{"compound": "YSb₅O₁₂", "space_group": "No. 166", "method": "r2SCAN meta-GGA", "principal component of the electric field gradient at the yttrium site [×10²¹ V/m²]": -1.44, "EFG asymmetry parameter η at the Y site": 0.00}
{"compound": "Sr₁₁InP₉", "space_group": "No. 45", "method": "r2SCAN+rVV10", "principal component of the electric field gradient at the indium site [×10²¹ V/m²]": -4.60, "EFG asymmetry parameter η at the In site": 0.34, "unsigned quadrupole coupling constant (QCC) of In [MHz]": 85.9, "highest In NQR frequency [MHz]": 14.2}
{"compound": "layered antiperovskite Na₄OI₂", "method": "r2SCAN meta-GGA", "principal component of the electric field gradient at the oxygen site [×10²¹ V/m²]": -0.21, "EFG asymmetry parameter η at the O site": 0.00, "unsigned quadrupole coupling constant (QCC) of O [MHz]": 0.133, "highest O NQR frequency [MHz]": 0.040, "principal component of the electric field gradient at the iodine site [×10²¹ V/m²]": 0.13, "EFG asymmetry parameter η at the I site": 0.00}
{"compound": "Tl3BeCl5", "space_group": "I4/mcm", "method": "r2SCAN+rVV10", "principal component of the electric field gradient at the beryllium site [×10²¹ V/m²]": -0.014, "EFG asymmetry parameter η at the Be site": 0.00, "unsigned quadrupole coupling constant (QCC) of Be [MHz]": 0.018, "highest Be NQR frequency [MHz]": 0.009}
{"compound": "V₃Te₄Se₂", "space_group": "No. 12", "method": "r2SCAN+rVV10", "principal component of the electric field gradient at the selenium site [×10²¹ V/m²]": 7.57, "EFG asymmetry parameter η at the Se site": 0.49}
{"compound": "RbBeInF6", "space_group": "P21/m", "method": "r2SCAN meta-GGA", "principal component of the electric field gradient at the rubidium site [×10²¹ V/m²]": 1.78, "EFG asymmetry parameter η at the Rb site": 0.50, "unsigned quadrupole coupling constant (QCC) of Rb [MHz]": 5.74, "highest Rb NQR frequency [MHz]": 2.98, "principal component of the electric field gradient at the beryllium site [×10²¹ V/m²]": 0.133, "EFG asymmetry parameter η at the Be site": 0.72}
{"compound": "Zr₂TiNi₃PdAs₄", "space_group": "No. 6", "method": "r2SCAN meta-GGA", "principal component of the electric field gradient at the titanium site [×10²¹ V/m²]": -1.87, "EFG asymmetry parameter η at the Ti site": 0.44, "unsigned quadrupole coupling constant (QCC) of Ti [MHz]": 11.2, "highest Ti NQR frequency [MHz]": 2.34}
{"compound": "TlCu(CO₃)(OH)", "space_group": "No. 176", "method": "r2SCAN+U+rVV10", "principal component of the electric field gradient at the hydrogen site [×10²¹ V/m²]": 4.43, "EFG asymmetry parameter η at the H site": 0.01, "unsigned quadrupole coupling constant (QCC) of H [MHz]": 0.306, "highest H NQR frequency [MHz]": 0.230, "principal component of the electric field gradient at the carbon site [×10²¹ V/m²]": 2.68, "EFG asymmetry parameter η at the C site": 0.32}
{"compound": "La₅AlS₄", "space_group": "No. 87", "method": "r2SCAN+rVV10", "principal component of the electric field gradient at the aluminum site [×10²¹ V/m²]": 1.14, "EFG asymmetry parameter η at the Al site": 0.00, "unsigned quadrupole coupling constant (QCC) of Al [MHz]": 4.04, "highest Al NQR frequency [MHz]": 1.21, "principal component of the electric field gradient at the sulfur site [×10²¹ V/m²]": 0.51, "EFG asymmetry parameter η at the S site": 0.86}
{"compound": "C16H20N8O8Zn", "space_group": "P-1", "method": "r2SCAN+rVV10", "principal component of the electric field gradient at the zinc site [×10²¹ V/m²]": 3.48, "EFG asymmetry parameter η at the Zn site": 0.71, "unsigned quadrupole coupling constant (QCC) of Zn [MHz]": 10.3, "highest Zn NQR frequency [MHz]": 2.85}
{"compound": "Sr₆PdPt", "space_group": "No. 148", "method": "r2SCAN meta-GGA", "principal component of the electric field gradient at the strontium site [×10²¹ V/m²]": -6.26, "EFG asymmetry parameter η at the Sr site": 0.24, "unsigned quadrupole coupling constant (QCC) of Sr [MHz]": 46.2, "highest Sr NQR frequency [MHz]": 7.66, "principal component of the electric field gradient at the palladium site [×10²¹ V/m²]": 1.32, "EFG asymmetry parameter η at the Pd site": 0.00}
{"compound": "LaZn₁₂", "space_group": "No. 139", "method": "r2SCAN meta-GGA", "principal component of the electric field gradient at the lanthanum site [×10²¹ V/m²]": 3.25, "EFG asymmetry parameter η at the La site": 0.00, "unsigned quadrupole coupling constant (QCC) of La [MHz]": 16.2, "highest La NQR frequency [MHz]": 3.47}